DFT results

cubic germanium diphosphide in Pa$\bar{3}$; DFT-LDA; near-Fermi-level density of states (DOS, window half-width ≈ 0.4 eV) 0.276 states/eV per atom
monoclinic Sc$_2$HfIr$_3$ in P2/m; AM05; near-Fermi-level density of states (DOS, window half-width ≈ 0.4 eV) 0.428 states/eV per atom
triclinic Ta$_2$HfNbC$_2$ in P$\bar{1}$; r2SCAN meta-GGA (remark: doubtful: this method may have relaxed the cell to another structure than the given one); near-Fermi-level density of states (DOS, window half-width ≈ 0.4 eV) 0.490 states/eV per atom; ω$_{max}$(Γ) of the simulation cell 655.3 cm^-1
orthorhombic Si$_2$GeP$_4$ in Imma; r2SCAN+rVV10; near-Fermi-level density of states (DOS, window half-width ≈ 0.4 eV) 0.359 states/eV per atom; mixing energy relative to Ge$_3$P$_4$ and Si$_3$P$_4$ in the Fd$\bar{3}$m structure 25.92 meV/atom
tetragonal LuScZnIn in I4/mmm; r2SCAN+D3(BJ)-ATM; near-Fermi-level density of states (DOS, window half-width ≈ 0.4 eV) 0.580 states/eV per atom; mixing energy relative to Sc$_2$ZnIn and Lu$_2$ZnIn in the P4/mmm structure 6.202 meV/atom
Ta2NbV3Mn6 in Cmmm, +3% biaxial strain in the (010) plane; BLYP; near-Fermi-level density of states (DOS, window half-width ≈ 0.4 eV) 0.577 states/eV per atom
tetragonal YRu$_2$GeAs in I4mm; DFT (PBEsol) (remark: doubtful: it relaxed to a cell whose proportions differ from the given one's by over 8%); near-Fermi-level density of states (DOS, window half-width ≈ 0.4 eV) 0.419 states/eV per atom; ω$_{max}$(Γ) of the simulation cell 303.7 cm^-1
triclinic YZr$_4$O$_9$ in P1, pressurized to 5 GPa; r2SCAN meta-GGA; near-Fermi-level density of states (DOS, window half-width ≈ 0.4 eV) 0.284 states/eV per atom
monoclinic Ni$_2$InF$_8$ in C2/m, using the Pd$_2$InF$_8$ cell parameters; r2SCAN meta-GGA; near-Fermi-level density of states (DOS, window half-width ≈ 0.4 eV) 0.285 states/eV per atom; electron spin polarization in an energy window around E$_F$ -82.74 %; highest spin magnetic moment among all atomic sites 1.988 Bohr magnetons
WVGe in P4/nmm; r2SCAN meta-GGA; near-Fermi-level density of states (DOS, window half-width ≈ 0.4 eV) 0.687 states/eV per atom; ω$_{max}$(Γ) of the simulation cell 344.1 cm^-1
orthorhombic AgMg$_3$Zn$_2$ in Amm2; HSE06 hybrid DFT; near-Fermi-level density of states (DOS, window half-width ≈ 0.4 eV) 0.229 states/eV per atom; ω$_{max}$(Γ) of the simulation cell 283.4 cm^-1; mixing energy relative to AgZn$_5$ and AgMg$_5$ in the P$\bar{6}$2m structure -32.92 meV/atom
Hf6CdAg5 in Cmm2; r2SCAN meta-GGA; near-Fermi-level density of states (DOS, window half-width ≈ 0.4 eV) 0.452 states/eV per atom
TiVC in I-42d; optB88-vdW; near-Fermi-level density of states (DOS, window half-width ≈ 0.4 eV) 0.579 states/eV per atom
orthorhombic Ta$_3$Fe$_3$Ni$_3$Al$_2$Ga in Imm2; r2SCAN meta-GGA; near-Fermi-level density of states (DOS, window half-width ≈ 0.4 eV) 0.307 states/eV per atom; electron spin polarization in an energy window around E$_F$ 39.85 %; highest spin magnetic moment among all atomic sites 1.467 Bohr magnetons; mixing energy relative to TaFeNiAl and TaFeNiGa in the F$\bar{4}$3m structure -0.722 meV/atom
Mg4Pd6SbAs in C2/m; r2SCAN+SOC; near-Fermi-level density of states (DOS, window half-width ≈ 0.4 eV) 0.332 states/eV per atom
rhombohedral SrCaRh$_3$Mg in R3m; rev-vdW-DF2 (remark: doubtful: the average over energy may be far from the value at the Fermi level itself, and can even change the other way); near-Fermi-level density of states (DOS, window half-width ≈ 0.4 eV) 0.932 states/eV per atom